DFT results

Calculations on a N–Ta defect pair (N_i–Ta_Hf) in m-hafnia (charge -3, spin 1/2, about C1 symmetry, nucleus: Hf with 7 O at 2.04 to 2.65 Å and 1 N at 2.14 Å, 3.02 Å from the atom with the most spin) with HSE06 (remark: hardly checked against measurements for such a metal; the isotropic part lacks core polarization) yield an A_iso(¹⁷⁷Hf) of -12.5 MHz and a ¹⁷⁷Hf anisotropic hyperfine parameter b (A∥ = a + 2b) of -1.12 MHz.